We ran ωB97M-V//r²SCAN+rVV10 on the reaction Si-H* + ZrCl4 → Si-ZrCl3* + HCl (ligand exchange on a hydrogen-ended surface) on H-saturated Si(100)-(2×1) dimer surface, one H per dimer atom (1.18 nm² simulation cell) (remark: not checked against measurements) and found that its E<sub>ads</sub> of the unreacted molecule (negative = bound) is -0.60 eV, its energy change on going from the separated reactants to the separated products is 1.36 eV, its product-complex energy relative to the separated reactants (products adsorbed, not yet desorbed) is 0.94 eV and its desorption energy of the volatile product is 0.42 eV.
We ran RPBE//r²SCAN+rVV10 on the etch step (*O)3Si(OH) + COF2(g) → (*O)3SiF + COF(OH)(g) (COF2 replacing OH) on α-cristobalite SiO2(101) with 4.9 single silanols per nm² (1.63 nm² cell) (remark: not checked against measurements) and found that its adsorption energy E<sub>ads</sub> prior to reaction, with negative values for exothermic adsorption is -0.01 eV, its energy change of reaction, separated reactants to products after desorption is -0.78 eV, its final-state energy before desorption, relative to the separated reactants is -0.96 eV and its energy to desorb the gaseous product is 0.18 eV.